| crystal | space group | functional | photon energy hν at the 1 per micron onset of direct absorption [eV] | computed blueshift of the absorption onset from the bandgap [eV] | photon energy hν at the 10 per micron onset of direct absorption [eV] | direct optical absorption coefficient α at λ = 589 nm [per μm] | theoretical maximum power conversion efficiency of a 0.5 μm thick solar cell from direct absorption [%] |
|---|---|---|---|---|---|---|---|
| triclinic MgZrV2O6 | No. 1 | r²SCAN+U shifted to the HSE06 gap | 2.94 | 0.06 | 3.01 | 0.00 | 4.8 |
| monoclinic C4H4O4Br2 | No. 15 | r²SCAN+rVV10 shifted to the HSE06 gap | 5.30 | 0.22 | 5.68 | 0.00 | 0.0 |
| trigonal CsYGeCl6 | No. 149 | r²SCAN+rVV10 shifted to the HSE06 gap | 5.02 | 0.02 | 5.05 | 0.00 | 0.0 |
| orthorhombic SrSeO4 | No. 64 | r²SCAN shifted to the HSE06 gap | 6.61 | 0.70 | 7.12 | 0.00 | 0.0 |
| Rb3OsBr2F6 | P-3m1 | r²SCAN shifted to the HSE06 gap | 2.83 | 0.01 | 5.86 | 0.00 | 5.1 |
| rhombohedral Rb2Th(BO3)2 | No. 166 | r²SCAN shifted to the HSE06 gap | 6.92 | 1.23 | 7.19 | 0.00 | 0.0 |
| monoclinic Cs3SbS4·H2O | No. 14 | r²SCAN+rVV10 shifted to the HSE06 gap | 3.55 | 0.10 | 3.85 | 0.00 | 1.1 |
| rhombohedral Li2SnBr6 | No. 148 | r²SCAN+rVV10 shifted to the HSE06 gap | 3.21 | 0.03 | 3.37 | 0.00 | 2.8 |
| monoclinic Cs2Na3TlO4 | No. 14 | r²SCAN shifted to the HSE06 gap | 2.97 | 0.04 | 3.46 | 0.00 | 4.9 |
| triclinic C15H15FN2O3 | No. 2 | r²SCAN+rVV10 shifted to the HSE06 gap | 4.27 | 0.05 | 4.44 | 0.00 | 0.0 |
| orthorhombic Cs2RbYCl6 | No. 59 | r²SCAN+rVV10 shifted to the HSE06 gap | 6.61 | 0.26 | 6.75 | 0.00 | 0.0 |
| monoclinic Ba2ScV3O11 | No. 14 | r²SCAN shifted to the HSE06 gap | 4.87 | 0.06 | 5.19 | 0.00 | 0.0 |